Calculated properties

Task: estimate the r²SCAN+rVV10 result for Sr₆S₅Te (No. 12) (remark: doubtful).
Answer: electron effective mass 0.41 mₑ

Q: What does DFT-r2SCAN give for MgCd3SeTe3 (Amm2)?
A: The electron effective mass is 0.12 mₑ.